## the reaction C2H6* → C2H5* + H* on Rh(100)
rev-vdW-DF2 results
remark: not checked against measurements
reaction energy (each species adsorbed separately): -0.09 eV

## reaction Al(Me-amd)(C2H5)2* → Al(C2H5)2* + Me-amd* on Al/Cu-terminated θ-CuAl2(101), Me-amd: N,N'-dimethylacetamidinate
optB88-vdW//rev-vdW-DF2 results
remark: this method puts whole depositions too far uphill
reaction energy (each species adsorbed separately): 0.20 eV

## elementary step Al(CH3)3* → Al(CH3)2* + CH3* over the Al termination of RuAl(100) in the presence of preadsorbed ruthenium (22.3 atoms/nm²), A = 1.07 nm²
optB88-vdW//rev-vdW-DF2 results
remark: this method puts whole depositions too far uphill; the program warned about an electronic state; an adsorbed state may be short-lived; it may split as it lands; the surface itself rearranges; the layer rearranges into a lower form than its reference; the layer has a lower arrangement that the search missed; the layer is metastable
reaction energy (each species adsorbed separately): -0.55 eV

## CHCHCHCC(ads) → CCHCHCC(ads) + H(ads) on the Ir(100) surface
optB88-vdW//rev-vdW-DF2 results
remark: not checked against measurements
reaction energy (each species adsorbed separately): 0.26 eV

## α-cristobalite SiO2(101) with 4.9 single silanols per nm², reaction O-H* + Ni(iPr-amd)2 → O-Ni(iPr-amd)* + HiPr-amd (first ligand exchange; iPr-amd = N,N'-diisopropylacetamidinato), 1.63 nm² cell
HSE06-D3(BJ)//r2SCAN+rVV10 results
remark: not checked against measurements; the path was followed in a higher electronic state
reaction energy (from the separated reactants to the adsorbed products, before desorption): -1.70 eV
desorption energy of the gaseous product: 1.25 eV